Re4FeOs3 (P-6m2) was studied in r2SCAN, with independent particles, where its optical constant k of the film at 193 nm equals 3.00, its thin-film refractive index (n) at λ = 193 nm equals 1.35 and its absorber thickness for OD = 3 at λ = 193 nm equals 36 nm.
TiTaN2 (P63/mmc) was studied in r2SCAN, with independent particles, where its optical constant k of the film at 193 nm equals 1.83, its thin-film refractive index (n) at λ = 193 nm equals 2.49 and its absorber thickness for OD = 3 at λ = 193 nm equals 56 nm.
β-NaFeO2-type LiGaS2 was studied in r2SCAN with the gap of HSE06, with independent particles, where its optical constant k of the film at 193 nm equals 1.15 and its thin-film refractive index (n) at λ = 193 nm equals 2.83.
rhombohedral BN was studied in r2SCAN with the gap of HSE06, with independent particles, where its optical constant k of the film at 193 nm equals 0.85 and its thin-film refractive index (n) at λ = 193 nm equals 2.95.
Within r2SCAN with the gap of HSE06, with independent particles, Al2Ti2TaNbO12 (Cm) is found to have an optical constant k of the film at 193 nm of 1.26 and a thin-film refractive index (n) at λ = 193 nm of 2.24.
Within r2SCAN+rVV10 with the gap of HSE06, with independent particles, tetragonal Na3PS4 is found to have an optical constant k of the film at 193 nm of 1.07 and a thin-film refractive index (n) at λ = 193 nm of 2.55.
Hf3CN (C2/m) was studied in r2SCAN, with independent particles, where its optical constant k of the film at 193 nm equals 1.45 and its thin-film refractive index (n) at λ = 193 nm equals 2.18.
Pt7Cu (Fm-3m) was studied in r2SCAN, with independent particles, where its optical constant k of the film at 193 nm equals 1.23 and its thin-film refractive index (n) at λ = 193 nm equals 1.42.
schafarzikite-type MgSb2O4 was studied in r2SCAN+rVV10 with the gap of HSE06, with independent particles, where its optical constant k of the film at 193 nm equals 1.11 and its thin-film refractive index (n) at λ = 193 nm equals 1.95.
Within r2SCAN, with independent particles, Re2GeSi (P-6m2) is found to have an optical constant k of the film at 193 nm of 2.41, a thin-film refractive index (n) at λ = 193 nm of 2.60 and an absorber thickness for OD = 3 at λ = 193 nm of 42 nm.
YAu2Sn (Fm-3m) was studied in r2SCAN, with independent particles, where its optical constant k of the film at 193 nm equals 1.81, its thin-film refractive index (n) at λ = 193 nm equals 1.40 and its absorber thickness for OD = 3 at λ = 193 nm equals 60 nm.
Within r2SCAN, with independent particles, Hf2InB2 (P-6m2) is found to have an optical constant k of the film at 193 nm of 1.92, a thin-film refractive index (n) at λ = 193 nm of 1.81 and an absorber thickness for OD = 3 at λ = 193 nm of 56 nm.
Re2Os3Ag (P-6m2) was studied in r2SCAN+rVV10, with independent particles, where its optical constant k of the film at 193 nm equals 2.91, its thin-film refractive index (n) at λ = 193 nm equals 1.34 and its absorber thickness for OD = 3 at λ = 193 nm equals 37 nm.
Within r2SCAN with the gap of HSE06, with independent particles, Ba6Ga2N6HI (Pm) is found to have an optical constant k of the film at 193 nm of 0.96 and a thin-film refractive index (n) at λ = 193 nm of 1.94.
Ba2OSe (Pmmn) was studied in r2SCAN+rVV10 with the gap of HSE06, with independent particles, where its optical constant k of the film at 193 nm equals 1.27 and its thin-film refractive index (n) at λ = 193 nm equals 2.21.
Ba3GaN3HF (Pnma) was studied in r2SCAN with the gap of HSE06, with independent particles, where its optical constant k of the film at 193 nm equals 1.24 and its thin-film refractive index (n) at λ = 193 nm equals 1.82.
Within r2SCAN, with independent particles, NbVO2 (R-3m) is found to have an optical constant k of the film at 193 nm of 1.51, a thin-film refractive index (n) at λ = 193 nm of 1.62 and an absorber thickness for OD = 3 at λ = 193 nm of 71 nm.
Within r2SCAN, with independent particles, WCo6Ga (Fm-3m) is found to have an optical constant k of the film at 193 nm of 2.09, a thin-film refractive index (n) at λ = 193 nm of 1.50 and an absorber thickness for OD = 3 at λ = 193 nm of 52 nm.
Within r2SCAN, with independent particles, Hf4IrPt3Sn4 (P-43m) is found to have an optical constant k of the film at 193 nm of 2.54, a thin-film refractive index (n) at λ = 193 nm of 1.96 and an absorber thickness for OD = 3 at λ = 193 nm of 41 nm.
Within r2SCAN, with independent particles, La8BiS7 (Fm-3m) is found to have an optical constant k of the film at 193 nm of 1.78, a thin-film refractive index (n) at λ = 193 nm of 2.06 and an absorber thickness for OD = 3 at λ = 193 nm of 59 nm.
KTaSb2O6 (Pc) was studied in r2SCAN with the gap of HSE06, with independent particles, where its optical constant k of the film at 193 nm equals 1.37 and its thin-film refractive index (n) at λ = 193 nm equals 2.14.
Hf2IrAl3 (R-3m) was studied in r2SCAN, with independent particles, where its optical constant k of the film at 193 nm equals 2.14, its thin-film refractive index (n) at λ = 193 nm equals 1.93 and its absorber thickness for OD = 3 at λ = 193 nm equals 49 nm.
Within r2SCAN with the gap of HSE06, with independent particles, TlGa4Al3I16 (P1) is found to have an optical constant k of the film at 193 nm of 1.18 and a thin-film refractive index (n) at λ = 193 nm of 2.00.
Within r2SCAN+rVV10, with independent particles, Re2AgB3 (P-3m1) is found to have an optical constant k of the film at 193 nm of 2.14, a thin-film refractive index (n) at λ = 193 nm of 2.02 and an absorber thickness for OD = 3 at λ = 193 nm of 49 nm.